According to Boltzmann equation in PET-MAD, on a structure that the potential relaxed and DFT didn't, with K's mass set to 137.3, cubic K2 O6 Sb1 Ta1 in Fm-3m (temperature: 300, grain: 20, mass of: K, mass: 137.3) has a MLIP-BTE ⟨κl⟩ at 300 K with one element assigned a different mass of 17.10 W m⁻¹ K⁻¹, a κL along the highest-κL direction with one element's mass modified (BTE, MLIP, 300 K) of 17.10 W m⁻¹ K⁻¹, a lowest directional κL at 300 K from the phonon Boltzmann transport equation using a machine-learning interatomic potential, with one element's mass modified of 17.10 W m⁻¹ K⁻¹, a ratio of maximum to minimum directional lattice thermal conductivity at 300 K from the Boltzmann transport equation with a machine learning potential and a modified atomic mass for one element of 1.00, an isotopically pure κ_lat at 300 K (orientational average, phonon BTE, machine-learned force field, mass substitution on one element) of 17.21 W m⁻¹ K⁻¹ and a MLIP-BTE average phonon linewidth normalized by frequency at 300 K with mass substitution on one element of 1.3 %.
According to Boltzmann equation in PET-MAD, on a structure that the potential relaxed and DFT didn't, with Si's mass set to 72.6, tetragonal N4 Si1 Ti1 Zn2 in I-4 (temperature: 300, mass of: Si, mass: 72.6) has a MLIP-BTE ⟨κl⟩ at 300 K with one element assigned a different mass of 38.17 W m⁻¹ K⁻¹, a κL along the highest-κL direction with one element's mass modified (BTE, MLIP, 300 K) of 38.66 W m⁻¹ K⁻¹, a lowest directional κL at 300 K from the phonon Boltzmann transport equation using a machine-learning interatomic potential, with one element's mass modified of 37.93 W m⁻¹ K⁻¹, a ratio of maximum to minimum directional lattice thermal conductivity at 300 K from the Boltzmann transport equation with a machine learning potential and a modified atomic mass for one element of 1.02, an isotopically pure κ_lat at 300 K (orientational average, phonon BTE, machine-learned force field, mass substitution on one element) of 40.23 W m⁻¹ K⁻¹ and a MLIP-BTE average phonon linewidth normalized by frequency at 300 K with mass substitution on one element of 0.8 %.
According to Boltzmann equation in PET-MAD, on a structure that the potential relaxed and DFT didn't, with Ba's mass set to 40, rhombohedral Ba2 O8 Pt3 in R-3m (temperature: 300, mass of: Ba, mass: 40.0) has a MLIP-BTE ⟨κl⟩ at 300 K with one element assigned a different mass of 13.25 W m⁻¹ K⁻¹, a κL along the highest-κL direction with one element's mass modified (BTE, MLIP, 300 K) of 15.44 W m⁻¹ K⁻¹, a lowest directional κL at 300 K from the phonon Boltzmann transport equation using a machine-learning interatomic potential, with one element's mass modified of 8.87 W m⁻¹ K⁻¹, a ratio of maximum to minimum directional lattice thermal conductivity at 300 K from the Boltzmann transport equation with a machine learning potential and a modified atomic mass for one element of 1.74, an isotopically pure κ_lat at 300 K (orientational average, phonon BTE, machine-learned force field, mass substitution on one element) of 13.31 W m⁻¹ K⁻¹ and a MLIP-BTE average phonon linewidth normalized by frequency at 300 K with mass substitution on one element of 1.0 %.